First-principles data

DFT-r2SCAN run on rhombohedral Mg2Cu3Zn [#166] finished: ω_p = 7.71 eV, rms electron group velocity at E_F = 9.61 ×10⁵ m/s, product of electrical resistivity ρ and carrier mean free path λ = 8.58 ×10⁻¹⁶ Ω m², smallest intraband plasma frequency = 7.42 eV, largest intraband plasma frequency = 8.27 eV, ρλ product along the best axis = 7.58 ×10⁻¹⁶ Ω m²
DFT-r2SCAN run on monoclinic La2V3Si4 [#14] finished: atomic volume = 18.4 Å³ per atom
r2SCAN+rVV10 run on tetragonal RaSe3 [#113] finished: mean Bader basin volume V_Bader of Ra = 29.9 Å^3, mean Bader basin volume V_Bader of Se = 29.9 Å^3
DFT-r2SCAN run on monoclinic InF2 [#15] finished: m* of holes at 3° from the c-axis = 0.58 m_e, hole effective mass along the b axis = 1.3 m_e, hole effective mass at 3° from the normal to the bc plane = 11 m_e